First-principles data

We ran HSE06 + spin-orbit coupling on GaSb/In0.375Ga0.625As0.4375Sb0.5625 on GaSb(001) and found that its CBM of In₀.₃₇₅Ga₀.₆₂₅As₀.₄₃₇₅Sb₀.₅₆₂₅ relative to GaSb is -0.477 eV, its VBM of GaSb relative to In₀.₃₇₅Ga₀.₆₂₅As₀.₄₃₇₅Sb₀.₅₆₂₅ is 0.171 eV, its calculated bandgap of GaSb is 0.589 eV and its calculated bandgap of In₀.₃₇₅Ga₀.₆₂₅As₀.₄₃₇₅Sb₀.₅₆₂₅ is 0.284 eV.

When CuInSe₂(110) (I-42d) contacted by Fe(110) (Im-3m) is calculated with r2SCAN+rVV10 with HSE06 band edges (remark: this method failed a lab check: a barrier's change between two metals on one substrate), the Schottky barrier height for electrons is -0.292 eV and the Schottky barrier height for holes is 1.03 eV.

When the Ga₂AsP(100) (P-4m2) [zincblende (110)]/Si(110) (Fd-3m) heterojunction is calculated with r2SCAN+rVV10 with HSE06 band edges, the VBM of Ga₂AsP relative to Si is -0.0280 eV and the CBM of Ga₂AsP relative to Si is 0.616 eV.

When MoS₂(0001) (R3m) on WSe₂(0001) (P6₃/mmc) is calculated with r2SCAN+rVV10, the W_sep is 0.354 J/m², the shortest interatomic distance across the interface is 3.63 angstrom and the potential step due to the interface dipole is 0.265 eV.

We ran r2SCAN+rVV10 with HSE06 band edges on the baddeleyite-structured HfO₂(001)/Rh(001) interface and found that its Schottky barrier height for electrons is 2.22 eV.

When Fm-3m Cu(100) on Fd-3m Y2Ti2O7(100) is calculated with r2SCAN+rVV10 with HSE06 band edges (remark: this method failed a lab check: a barrier's change between two metals on one substrate), the Schottky barrier height for electrons is 1.36 eV and the Schottky barrier height for holes is 3.15 eV.

When TaIr₃(110) (Pm-3m) on HfGeTe₄(010) (Cmc2₁) is calculated with r2SCAN+rVV10 (remark: this method failed a lab check: work of separation), the W_sep is 2.18 J/m².

When NbGe₂(0001) (P6₂22) on RuGa₂(001) (Fddd), coincidence cell 2 is calculated with r2SCAN+rVV10, the shortest interatomic distance across the interface is 2.54 angstrom and the potential step due to the interface dipole is -0.0661 eV.